Computed values

With r²SCAN, we obtain for a Ga atom (bonded to 4 O at 1.82 to 1.90 Å) in amorphous Ga-Zn oxide (Ga:Zn = 2:1) (defect-free, quenched sample 8) (remark: such values missed their lab check; a learned potential made the glass) a C_Q (e²qQ/h) of ⁷¹Ga of 14.7 MHz and an asymmetry parameter η of the electric field gradient tensor of 0.50.
With HSE, we obtain for Mn on Zr's site in monoclinic ZrO2 in P21/c (charge +1, spin 2, about C1 symmetry, nucleus: O with 1 Mn at 1.89 Å and 3 Zr at 2.19 to 2.32 Å, 1.89 Å from the atom with the most spin) a ¹⁷O isotropic hyperfine coupling constant of 2.47 MHz, an A_dip(¹⁷O) (A∥ = A_iso + 2A_dip) of 3.27 MHz, a C_Q(¹⁷O) of -4.80 MHz, a η_Q of 0.18, a spin density integrated over the atom's Voronoi cell of -0.026 electrons and a s-orbital spin population in the atom's PAW sphere of -0.002 electrons.
With r²SCAN, we obtain for C bound to the N vacancy in cubic WN (tungsten mononitride) in Pm-3m (C in 4-fold W coordination) a minimum C-W distance of 2.05 Å and a distance from C to the nearest ideal N lattice site (vacant) of 0.00 Å.
Calculations on the reaction Ru(dmbd)(CO)3(g) + 2 HCHO(g) → Ru(s) + 3 C2H2(g) + 5 CO(g) + 4 H2(g) (dmbd: 2,3-dimethylbutadiene) with CCSD(T) with measured sublimation enthalpies yield an enthalpy of reaction at 298 K of 8.51 eV.
With ωB97M-V/SMD//B3LYP-D4, we obtain for the aqueous oxidation of the Si-H bond of Si(SiH3)3-H (a cluster model of silicon) by H2O2 (no further explicit waters, etchant at 1 mol/L, one-step oxidation) (remark: this method missed its lab check) a reactant-complex free energy at 25 °C, referenced to the free reactants of 24.9 kJ mol⁻¹ and a Gibbs free energy change from the separated reactants to the product complex at 25 °C of -386.2 kJ mol⁻¹.
Calculations on amorphous WO3 with one added Cu atom (E_F at midgap) with PBEsol on r2SCAN geometries (remark: not checked against measurements; a learned potential made the glass) yield a ground-state charge state of 1 e.
With HSE, we obtain for the H_i-Hf_Ge complex in quartz-type germanium dioxide (charge 0, spin 1/2, about C1 symmetry, nucleus: Hf with 4 O at 1.91 to 2.02 Å, part of the defect, 3.07 Å from the atom with the most spin) (remark: this charge is never the stable one) a spin density integrated over the atom's Voronoi cell of 0.057 electrons, a s-orbital spin population in the atom's PAW sphere of 0.001 electrons, an atomic p spin population ρ_p (PAW sphere) of 0.003 electrons and a d-orbital spin population in the atom's PAW sphere of 0.009 electrons.
With LC-ωPBE-D3(BJ)/SMD//B3LYP-D4, we obtain for the aqueous cleavage of the B-N bond of B(NH2)2-NHB(NH2)2 (a cluster model of boron nitride) by H3PO4 (3 further explicit waters, etchant at 1 mol/L, associative path) (remark: this method missed its lab check) a reactant-complex free energy at 25 °C, referenced to the free reactants of -2.8 kJ mol⁻¹, a relative Gibbs energy of TS1 (B-O bond forming and H transfer, 25 °C, separated reactants taken as zero) of 20.9 kJ mol⁻¹, a Gibbs free energy of the first intermediate (adduct) relative to the separated reactants at 25 °C of -63.7 kJ mol⁻¹, a relative free energy of the second transition structure (H transfer) at 25 °C, with the sum of the isolated reactants set to zero of -51.4 kJ mol⁻¹, a second-intermediate free energy referenced to the free reactants (adduct, 25 °C) of -54.0 kJ mol⁻¹ and a Gibbs free energy of TS3 (H transfer) relative to the separated reactants at 25 °C of -47.2 kJ mol⁻¹.
Calculations on an O atom (neighbours Zn at 1.90 Å (which has 4 O), In at 2.08 Å (5 O), In at 2.15 Å (6 O), In at 2.28 Å (6 O)) in amorphous In-Ga-Zn-O (In:Ga:Zn = 2:1:3) (pristine, quenched model 3, 1 eV broadening, energies calibrated against the measured ZnO peak) with r2SCAN with a full core hole (remark: such values missed their lab check; a learned potential made the glass) yield an onset energy of the oxygen K-edge NEXAFS spectrum at the 0.25 Mb level of 531.83 eV, an absorption-weighted mean photon energy ⟨E⟩ at the O K edge from 528 to 548 eV of 538.74 eV, a location of the 1st of 5 maxima in the O K-edge absorption cross-section of 533.6 eV, an energy position of oxygen K-edge XANES peak 2 of 5 of 535.8 eV, an O K-edge photoabsorption peak location (no. 3 of 5) of 539.3 eV and a position of the 4th of 5 absorption peaks at the O K edge of 542.9 eV.
Calculations on K migration by the vacancy mechanism in WSi2 in I4/mmm (on Si's site, paired with a vacancy of Si, rich limits set by the pure elements or spontaneous vacancies, ignoring other compounds) with RPBE on r2SCAN geometries (remark: the same calculation in r2SCAN missed its lab check; may not be converged with the cell's size; diffusion in real samples may be far faster) yield an E_a for diffusion, equilibrium c_v, W-rich of 1.65 eV and an E_a for diffusion, equilibrium c_v, Si-rich of 2.11 eV.
With PBEsol + harmonic transition-state theory on rescaled r2SCAN geometries and vibrations, we obtain for Ar migration by the interstitial mechanism in Ni3Si in Pm-3m (at rest Ar takes a site of Si and pushes that atom out, under 1 bar of Ar, as if the solution stayed dilute and no compound formed) (remark: not checked against measurements; the lowest interstitial has a host atom off its site, which may take a high barrier to reach; in the undisturbed crystal it would dissolve less, bind to vacancies more strongly and perhaps move faster; the small cell strains the interstitial, raising its energy; the small cell strains the saddle, raising its energy; reaching this path from the most stable site may cost more) a log₁₀[Φ/(atoms m⁻¹ s⁻¹)] at 100 °C of -147.2, a log₁₀[Φ/(atoms m⁻¹ s⁻¹)] at 400 °C of -74.7 and a log₁₀[Φ/(atoms m⁻¹ s⁻¹)] at 800 °C of -41.1.
Calculations on the Zn_Si-Al_Si complex in Si (silicon) (lowest-energy configuration for each charge state) with HSE yield a (0/-) acceptor level above the valence band of 0.20 eV, a pressure coefficient of the (0/-1) transition level relative to the valence band maximum of -6 meV/GPa and a pressure coefficient of the energy separation from the (0/-1) level up to the CBM of -12 meV/GPa.